Simulation summary

| Formula | Space group | Method | Remark | Magneto-crystalline anisotropy energy (MAE) per volume (positive values favour an easy axis) [MJ/m³] | Orbital contribution to the magnetic moment of the most magnetic element [μ_B] | Mixing energy relative to FePd<sub>3</sub> and FePt<sub>3</sub> in the Pm-3m structure [meV/atom] | Hill-averaged Poisson ratio | Longitudinal wave velocity of the polycrystalline aggregate [km s⁻¹] | v<sub>t</sub> (polycrystal) [km s⁻¹] |
|---|---|---|---|---|---|---|---|---|---|
| Fe<sub>2</sub>Pd<sub>3</sub>Pt<sub>3</sub> | Fmmm, orthorhombic | LDA | not the ground state | -3.424 | 0.084 | -12.97 | 0.330 | 4.951 | 2.494 |